DFT results

Ti₂CN (space group P3m1), +2.4% uniaxial strain along [0001] by DFT-PBEsol => density of states within about 0.4 eV of the Fermi level 0.320 states/eV per atom
Fe2CoNi3B6 (space group Amm2) by DFT-PBE => density of states within about 0.4 eV of the Fermi level 0.448 states/eV per atom, spin polarisation near the Fermi level -8.25 %, largest spin moment on one atom 1.224 μB
TiMoSe4 (space group Pmma), at 1 GPa by PBE+D3(BJ) => density of states within about 0.4 eV of the Fermi level 0.601 states/eV per atom
Li4Fe3NiO8 (space group R-3m), -3.6% biaxial strain in the (0001) plane by DFT-PBEsol => density of states within about 0.4 eV of the Fermi level 0.593 states/eV per atom, spin polarisation near the Fermi level -58.50 %, mean in-plane stress, positive in tension -13.70 GPa
Sn₂WMoSe₈ (space group Imm2) by rev-vdW-DF2 => density of states within about 0.4 eV of the Fermi level 0.320 states/eV per atom
Fe₃CoPd₄Ni₄ (space group Pmm2) by DFT-PBE => density of states within about 0.4 eV of the Fermi level 0.845 states/eV per atom, spin polarisation near the Fermi level -61.15 %, largest spin moment on one atom 3.076 μB
WTi3Se2Te6 (space group P3m1) by rev-vdW-DF2 => density of states within about 0.4 eV of the Fermi level 0.589 states/eV per atom
Ga₂ScB₃As₆ (space group P3m1) by PBE+D2 => density of states within about 0.4 eV of the Fermi level 0.483 states/eV per atom